Simulation summary

Crystal & Case & Theory & Remark & Copper-chlorine distance in the activated complex (bond being broken) [Å] & net atomic Bader charges summed over the adsorbate in the transition state [e] & ΔE$_{ZPE}$‡ for the forward reaction [eV] \\
\hline
reaction CuCl* → Cu* + Cl* on Al-terminated θ-CuAl2(001) precovered with 6.8 CH3 per nm² & slab cell with a surface area of 1.46 nm² & rev-vdW-DF2 & the saddle has no imaginary mode on a rigid slab; the surface itself rearranges; the layer rearranges into a higher form than its reference, and a lower one may exist & 2.67 & -1.17 & -0.01 \\